First-principles data

a substrate-free film of 6 cation layers cut parallel to (0001) from a wurtzite-type GaN crystal (P63mc) (2×2 periodicity, ion pairs adsorbed at 2 per 35 Å², NH₂⁻ on the positive side and H⁺ on the negative side) was studied in r²SCAN+rVV10 (remark: not checked against measurements; unsure, as the film's gap is nearly or fully closed in r2SCAN+rVV10; rough), where its ΔE(S→T) equals 2.0 eV.